At the r2SCAN+rVV10//rev-vdW-DF2 level, the reaction C6H6* → cyclo[CCHCHCHCHCH]* + H* on Si-terminated tetragonal MoSi2(112) precovered with 16.9 Si per nm² (simulation cell of 1.24 nm² in the surface plane) (remark: not checked against measurements; the surface itself rearranges; the layer rearranges into a lower form than its reference; the layer has a lower arrangement that the search missed) shows a reaction energy (each species adsorbed separately) of -0.78 eV.
According to PBEsol ΔSCF on r2SCAN+rVV10 geometries, a Zr atom (in Cl2H2NZr; bonded to N and 2 Cl, and to 4 N of the surface) of the adsorbed product of the step N-ZrCl3* + NH3 → N-ZrCl2(NH2)* + HCl (earlier: ZrCl4 binds at N-H and loses Cl as HCl) on NH₂- and NH-covered beta-phase Si₃N₄(0001) (6.0 and 6.0 per nm², respectively) (0.67 nm⁻² coverage) (remark: its lab check passed, but had no case like this; its calibration, in a metal, may not carry over; the product may have lower forms; less sure for a transition metal in a compound) has a core-level Zr 3d5/2 binding energy (from the vacuum level of the adsorbate-free surface, calibrated to one measured line) of 184.57 eV.
At the rev-vdW-DF2 on r2SCAN+rVV10 geometries level, one NH3 molecule in SiO₂ (amorphous, densified) (most stable site in a single supercell, center 2.07 Å from the nearest unperturbed host atom, shortest guest–host distance d(H–O) = 1.91 Å) (remark: not checked against measurements; the glass is a bond-switching model) shows a solution energy (from the free gas, negative if bound) of -0.66 eV.
At the r2SCAN + T-matrix and Boltzmann transport level, interstitial Si in zinc-blende GaP (F-43m) (charge +2, no free-carrier scattering) (remark: this method missed its lab check on dopants that give free carriers; the defect's scattering is probably a little low) shows a lattice thermal conductivity at 300 K (1e17 defects/cm³) of 104 W/(m K), a lattice thermal conductivity at 300 K (1e18 defects/cm³) of 102 W/(m K), a lattice thermal conductivity at 300 K (1e19 defects/cm³) of 90.6 W/(m K), a lattice thermal conductivity at 300 K (1e20 defects/cm³) of 54.8 W/(m K) and a lattice thermal conductivity at 300 K (1e21 defects/cm³) of 25.1 W/(m K).
At the HSE level, a Ni_Hf center in monoclinic hafnium(IV) oxide (charge 0, spin 1, about C1 symmetry, nucleus: Ni with 6 O at 1.86 to 2.18 Å, part of the defect and with the most spin) (remark: transition-metal guests' couplings missed their lab check; the ground state is unsure; the orbital term is left out, and may be large) shows an axial ⁶¹Ni hyperfine coupling b (A∥ = a + 2b) of -33.9 MHz.
According to r2SCAN-D4//ωB97X-D3(BJ), the gas-phase dissociative electron attachment e⁻ + IrCp(CO)(CNMe) → IrCp(CO)⁻ + CNMe (CNMe: methyl isocyanide) (remark: not checked against measurements) has a thermochemical threshold energy at 0 K of 1.48 eV.
At the HSE level, a Mg_In center in indium mononitride (InN) (remark: an unsure finite-size correction; may be too deep; this method missed its lab check) shows a transition level above valence band (0/-1) of 0.14 eV and a transition level below conduction band (0/-1) of 0.54 eV. Experiment gives InN (P63mc) a defect level above the valence band of 61 meV, or 0.061 eV (for Mg, acceptor, approximate, low temperature, partially carrier-compensated layers, photoluminescence). Experiment gives InN (wurtzite, P63mc) a defect level above the valence band of 60 meV (for Mg, acceptor activation energy).
At the LDA on r2SCAN+rVV10 geometries level, an O vacancy at the 180° domain wall on (100) in polar orthorhombic (Pca2₁) ZrO₂ (no sign change of the tetragonal X_2⁻ mode, polar layers in register, net charge +2, defect at fractional position (0.25, 0.75, 0.25) of the nonpolar parent, O site with CN = 3, wall area 51 Å² per defect) (remark: not checked against measurements; the defect changes its form as the wall passes; uncorrected for its images' field, which can attract the wall) shows a size of its energy difference between the two domains of 0.005 eV.
At the ωB97X-D3(BJ) level, gaseous Ta(O)H(OiPr)2⁻ (doublet, anion of: hydridodiisopropoxooxotantalum) (remark: the ion is at best metastable) shows a largest O-Ta-O angle of 121 degrees.
According to r2SCAN molecular dynamics, one impact of a neutral 15 eV He atom on adsorbate-free W(100) (incidence ⊥ surface, top-layer W 0.70 Å off the incident axis, another W 1.64 Å off it at depth 1.5 Å, slab T = 0 K, depth from the top host atom (+ below, − above)) (remark: one trajectory, not a mean) has a kinetic energy of the projectile (at 13.9 fs) of 12.34 eV, a kinetic energy of the projectile (at 16.6 fs) of 12.68 eV, a kinetic energy of the projectile (at 24.4 fs) of 13.55 eV, a kinetic energy of the projectile (at 32 fs) of 13.94 eV, a kinetic energy of the projectile (at 39.5 fs) of 14.31 eV and a kinetic energy of the projectile (at 46.9 fs) of 14.39 eV.
At the r2SCAN with HSE06 band edges level, a Ru_Ge center in ordered Ge₀.₂₅Si₀.₇₅ (P4̄m2, No. 115) (ordered alloy, under the most favorable growth conditions for the defect, Δμ_Ru = -1.7 eV and Δμ_Ge = 0 eV relative to the elemental phases) (remark: not checked against measurements) shows a formation energy with Fermi level at valence band top (charge 0) of 2.53 eV, a formation energy with Fermi level at valence band top (charge -1) of 3.61 eV, a formation energy with Fermi level at valence band top (charge -2) of 5.00 eV and a formation energy with Fermi level in mid gap of 2.53 eV.
At the HSE06 on r2SCAN geometries level, an In atom (bonded to 6 O at 2.09 to 2.26 Å) in amorphous oxide with a metal composition of In:Ga:Zn = 10:1:1 (defect-free, melt-quenched sample 2) (remark: such values missed their lab check, which had only other elements; a learned potential made the glass) shows a quadrupole coupling C_Q of ¹¹⁵In of 204 MHz.